DFT results

YRu2P2 (space group I4/mmm), +2.25% shear strain between [100] and [001] / r²SCAN-L / density of states within about 0.2 eV of the Fermi energy 0.381 states/eV per atom
AgLaSi (space group I41md, tetragonal), cell parameters taken from LaZnSi / LDA / density of states within about 0.2 eV of the Fermi energy 0.815 states/eV per atom
InCuSc (space group P63/mmc, hexagonal) / mBEEF / density of states within about 0.2 eV of the Fermi energy 0.677 states/eV per atom
Al2B2SbAs3 (space group Cm, monoclinic) / r2SCAN / density of states within about 0.2 eV of the Fermi energy 0.055 states/eV per atom
Ga2InAsSb2 (space group P3m1, trigonal), under biaxial strain of -4.5% in the (10-10) plane / PBEsol+D3 / density of states within about 0.2 eV of the Fermi energy 0.069 states/eV per atom
B2 ZnZr / PBEsol / density of states within about 0.2 eV of the Fermi energy 0.278 states/eV per atom / mean ρ0 × λ over crystal directions 50.68 10⁻¹⁶ Ω m²
Mn2ErSi2 (space group I4/mmm, tetragonal) / HSE06 / density of states within about 0.2 eV of the Fermi energy 1.009 states/eV per atom / spin polarization P close to the Fermi level -78.77 % / maximum site-projected spin moment 4.006 μ_B [experimental value: ordered moment = 8.9 μB (for Er)]
Sn4AgCo2 (space group R-3m, rhombohedral) / BLYP / density of states within about 0.2 eV of the Fermi energy 0.739 states/eV per atom
HfZr3Si4 (space group Pm, monoclinic) / HSE06 / density of states within about 0.2 eV of the Fermi energy 0.173 states/eV per atom
strontium digallide (space group P6/mmm, hexagonal), cell parameters taken from LaGa2 / optB88-vdW / density of states within about 0.2 eV of the Fermi energy 0.574 states/eV per atom / mean carrier speed at the Fermi energy 4.354 10⁵ m/s
PtIn2 (space group Fm-3m), +1.2% biaxial strain in the (111) plane / r²SCAN-L / density of states within about 0.2 eV of the Fermi energy 0.392 states/eV per atom / mean carrier speed at the Fermi energy 11.05 10⁵ m/s / strain-induced change in total energy 1.835 meV per atom / mean in-plane normal stress in the tension-positive convention 1.275 GPa
PtMgCdSb (space group F-43m, cubic) / N12-SX / density of states within about 0.2 eV of the Fermi energy 0.437 states/eV per atom / mean carrier speed at the Fermi energy 9.005 10⁵ m/s
Sm2BaO3 (space group P-3m1, trigonal) / r2SCAN / density of states within about 0.2 eV of the Fermi energy 0.855 states/eV per atom / spin polarization P close to the Fermi level 82.42 % / maximum site-projected spin moment 5.433 μ_B
Hf4GaSi (space group I422) / BEEF-vdW / density of states within about 0.2 eV of the Fermi energy 0.669 states/eV per atom
1T-zirconium(IV) telluride, +3% [1-100] uniaxial strain / LDA / density of states within about 0.2 eV of the Fermi energy 0.311 states/eV per atom / mean carrier speed at the Fermi energy 4.028 10⁵ m/s / strain-induced change in total energy 5.744 meV per atom / uniaxial stress σ (positive in tension) 2.154 GPa
Ta3In (space group P63/mmc) / PBEsol / density of states within about 0.2 eV of the Fermi energy 1.359 states/eV per atom